r²SCAN run on ZnCdAs2O7 (P1, no. 1) (remark: doubtful: the cell and its end members may not have kept one structure) finished: energy of mixing from Zn2As2O7 and Cd2As2O7 in the P-1 structure = -3.458 meV/atom
r2SCAN0 run on Zn3CdAs4O14 (P1) (remark: doubtful: it includes the strain energy of another functional's geometry) finished: energy of mixing from Zn2As2O7 and Cd2As2O7 in the P-1 structure = 4.041 meV/atom